DFT results

r2SCAN+U predicts that Mn(SeO3)2 (space group P2_1/c) (at T = 300 K) has a median speed of the phonons responsible for heat conduction along the hardest heat-flow direction of 1.8 km s⁻¹ and a κ-weighted median phonon lifetime for transport along the least conductive direction of 27 ps.
DFT-r2SCAN gives CaAs2O6 (space group P-31m) (at 300 K) a median speed of the phonons responsible for heat conduction along the hardest heat-flow direction of 2.2 km s⁻¹ and a κ-weighted median phonon lifetime for transport along the least conductive direction of 13 ps.